First-principles data

a-InGaZnO4 (cooling rate 270 K/ps), Zn atom (neighbours O at 1.88, 1.93, 1.98 and 2.32 Å; nearest metal In at 2.80 Å; 4.78 Å from the defect) at an O vacancy holding one H (charge 0; as H on metal; the missing O was bonded to 2 In and 2 Zn; nearest metals Zn at 1.7 Å, Zn at 1.7 Å, In at 2.7 Å, Ga at 3.0 Å and In at 3.2 Å) | LAK on r2SCAN geometries (remark: a learned potential made the glass; the structure isn't a minimum in HSE06; it may ionize in a larger cell; this form is never the stable one in HSE06) | s-channel spin population in the atom's projector augmented-wave sphere -0.001 electrons | atomic p spin population (PAW sphere) 0.016 electrons | n_d↑ − n_d↓ in the atom's PAW sphere 0.026 electrons